Computed values

When lead hafnium zirconium oxide (Pb$_{3}$HfZr$_{2}$O$_{9}$) (No. 156) (-1.5% biaxial strain in the (0001) plane) is calculated with SevenNet-l3i5 (machine-learned potential), the elastic strain energy is 5.138 meV atom⁻¹ and the average in-plane stress (tensile positive) is -3.672 GPa.
We ran optB86b-vdW on S1 Te1 W1 (No. 187) and found that its volume per atom is 21.4 Å^3/atom.
When Na2 Sb2 Se3 Te1 (No. 6) (-3% biaxial strain in the (001) plane, other dimensions held) is calculated with DFT-PBEsol (remark: doubtful), the static ε$_{r}$ is 41.8.
We ran SevenNet-0+D3(BJ) (machine-learned potential) on beta-HgS (No. 216) and found that its bulk modulus B is 53 GPa. In the lab, HgS (cinnabar, P3121) shows a bulk modulus of 19.4 GPa (diamond-anvil powder XRD).
When Cd1 Mg4 S3 Se2 (No. 160) is calculated with DFT (r2SCAN), the m$_{e}$* is 0.26 m_e.
We ran DFT (LDA) on As1 Br1 Ni2 (No. 156) (at 4 GPa) and found that its computed band gap is 0.00 eV.
When gallium antimonide (GaSb) (No. 123) is calculated with SCAN (remark: doubtful: it includes the strain energy of another functional's geometry), the ΔE$_{f}$ is 0.17 eV atom⁻¹. Experiment gives GaSb (F-43m) a formation enthalpy of -41.8 kJ/mol, or -0.217 eV/atom (298 K).
When wurtzite AlSb (No. 186) (+2.25% biaxial strain in the (0001) plane) is calculated with DFT (LDA), the hole eff. mass (directional harmonic avg.) is 0.167 m_e, the elastic strain energy is 10.66 meV atom⁻¹ and the average in-plane stress (tensile positive) is 2.597 GPa. When unstrained AlSb (F-43m) is measured, the hole mass is 0.39 m_e.
When Ge1 Hf1 O8 Si1 Zr1 (No. 119) (+3% uniaxial strain along [110]) is calculated with DFT-PBE, the elastic strain energy is 4.462 meV atom⁻¹ and the uniaxial stress (tension positive) is 4.334 GPa.
When Nb1 O8 Sb1 Sr4 (No. 12) is calculated with SevenNet-l3i5 (machine-learned potential), the wavenumber of the lowest-lying optical phonon at the Brillouin zone centre (negative if imaginary) is -124.1 1/cm.
When In4 S1 Se3 (No. 156) (+1% uniaxial strain along [1-100], other dimensions held) is calculated with PBE+D3(BJ), the m$_{e}$* is 0.07 m_e.
When CuPt-ordered In$_{2}$PAs (+2% biaxial strain in the (0001) plane, other dimensions held) is calculated with DFT-PBEsol (remark: doubtful: the gap is so narrow that the bands may be crossed or inverted), the computed band gap is 0.02 eV.
When Ti2RuNiSi2 (R-3m) is calculated with DFT (LDA), the density is 5.834 g cm⁻³, the average nearest-neighbor distance is 2.405 Å, the unit-cell parameter a is 3.823 Å, the lattice parameter c is 21.03 Å and the average distance from the Ti site to its 7 nearest neighbors is 2.567 Å.
When Cd6 Se5 Te1 (No. 156) is calculated with SevenNet-0 (machine-learned potential), the bulk modulus B is 42 GPa.
When cubic MoNaS3 (Pm-3m, cubic) is calculated with PET-MAD-S 1.6 (machine-learned potential), the bulk modulus B is 93 GPa.
When ZnSiO3 (Cm) is calculated with DFT-PBEsol, the computed band gap is 1.00 eV.
When tantalum niobium phosphide (TaNb$_{3}$P$_{4}$) (No. 5) is calculated with DFT-PBEsol, the unit-cell parameter a is 4.693 Å, the b-axis length is 11.28 Å, the lattice parameter c is 4.693 Å, the density is 7.800 g cm⁻³, the average nearest-neighbor distance is 2.515 Å and the β angle of the conventional unit cell is 90.08 deg.
We ran HSE06@PBE on S1 Te3 Zn4 (No. 8) (+3% uniaxial strain along [010]) and found that its computed band gap is 1.40 eV.
We ran PBE+D3(BJ) on N2 Si1 Zn1 (No. 160) and found that its m$_{e}$* is 0.23 m_e.
When TiSnS4 (P-6m2) is calculated with rev-vdW-DF2, the ΔE$_{f}$ is -0.73 eV atom⁻¹.
When copper scandium gallium carbide (CuScGaC$_{2}$) (No. 115) is calculated with SevenNet-0 (machine-learned potential), the ΔE$_{f}$ is 0.40 eV atom⁻¹.
When an ultrathin sheet of tin oxide (SnO) (+0.8% biaxial strain in its plane) is calculated with DFT-PBE, the EA is 2.86 eV.
We ran DFT (LDA) on zirconium tin sulfide (ZrSnS$_{4}$) (No. 10) (at 2 GPa) and found that its wavenumber of the lowest-lying optical phonon at the Brillouin zone centre (negative if imaginary) is 50.00 1/cm.
When GaInSb2 (P3m1) is calculated with DFT-PBEsol, the second-order elastic constant C$_{44}$ is 19.60 GPa, the VRH Poisson's ratio is 0.278, the empirically estimated Vickers hardness is 3.610 GPa, the longitudinal wave speed c$_{L}$ in a polycrystal is 3.716 km/s, the transverse acoustic velocity v$_{T}$ in polycrystalline form is 2.061 km/s and the θ$_{D}$ from elastic constants is 216.2 K.
We ran HSE06@PBE on Ag2Al2SeS3 (C2) (+3% biaxial strain in the (001) plane) and found that its computed band gap is 2.71 eV.
We ran PW91 on Sc2YInN4 (Pmm2) and found that its computed minimum direct band gap is 0.776 eV.
When C7 Ge1 (No. 215) (-0.5% biaxial strain in the (001) plane) is calculated with HSEsol, the computed minimum direct band gap is 3.361 eV.
We ran PET-OMat-S (machine-learned potential) on Ti3MoSi4 (Pmmm) and found that its Voigt–Reuss–Hill shear modulus is 49.46 GPa and its Young's modulus (Voigt–Reuss–Hill average) is 133.1 GPa.
We ran rev-vdW-DF2 on tin cadmium oxide (SnCdO$_{2}$) (No. 129) (on the lattice of SnGeO2) and found that its average nearest-neighbor distance is 2.165 Å and its average distance from the Cd site to its 4 nearest neighbors is 2.247 Å.
When Sr2MgReO6 (Fm-3m) (+6.75% shear strain between [001] and [110]) is calculated with DFT-PBE, the average nearest-neighbor distance is 2.098 Å, the d$_{min}$(Re–first shell) is 1.923 Å and the longest center-to-vertex distance in the Re coordination polyhedron is 1.924 Å.
When mercury zinc selenide (HgZn$_{2}$Se$_{3}$) (No. 71) is calculated with DFT-PBEsol, the near-Fermi-level density of states (DOS, window half-width ≈ 0.2 eV) is 0.371 states/eV per atom.
When InSbNAs (P3m1) (on the lattice of InGaNAs) is calculated with DFT (r2SCAN) (remark: doubtful), the average v$_{F}$ is 4.848 10⁵ m/s.